{"formula": "La3Ir2(11-20) surface", "sg": "R-3", "xc": "DFT (r2SCAN)", "work function φ [eV]": 2.53}
{"formula": "CaNb2O6", "sg": "C2/m", "xc": "hybrid DFT (HSE06)", "calculated lowest direct bandgap [eV]": 5.27}
{"formula": "AsTeS5", "sg": "P1", "xc": "r2SCAN+rVV10", "ρ [g/cm³]": 2.95, "formation energy with respect to competing phases [meV/atom]": 82, "E_coh per atom [eV atom⁻¹]": 2.97}
{"formula": "Mg2SiSe4", "sg": "Pnma", "xc": "hybrid DFT (HSE06)", "calculated energy band gap [eV]": 3.06}
{"formula": "V5B6(101) surface", "sg": "Cmmm", "xc": "r2SCAN+rVV10", "work function φ [eV]": 4.73}
{"formula": "Cu2BeSiTe4", "sg": "I-42m", "xc": "r2SCAN+rVV10", "ρ [g/cm³]": 5.65, "formation energy with respect to competing phases [meV/atom]": 33, "E_coh per atom [eV atom⁻¹]": 3.54}
{"formula": "Ca2MoO5", "sg": "P1", "xc": "hybrid DFT (HSE06)", "volume [Å³ per atom]": 14.4}
{"formula": "Ba3FeTa2O9", "sg": "P-3m1", "xc": "hybrid DFT (HSE06)", "calculated energy band gap [eV]": 2.27}
{"formula": "Lu2Ru2O7", "sg": "Fd-3m", "case": "interstitial Li", "xc": "DFT (r2SCAN)", "remark": "may include the filling of a band", "Eb of one added Li atom [eV]": 0.88, "single-Li insertion potential [V]": 0.88}
{"formula": "PtPb4", "sg": "Ccce", "xc": "DFT (r2SCAN)", "ΔEf [eV atom⁻¹]": -0.17}
{"formula": "Li2CuZn2", "sg": "R-3m", "case": "(01-18) surface", "xc": "DFT (r2SCAN)", "surface energy per unit area [J m⁻²]": 0.92}
{"formula": "NaNb6Se8", "sg": "P-3", "xc": "r2SCAN+rVV10", "rigidity modulus [GPa]": 53, "modulus of elasticity [GPa]": 133}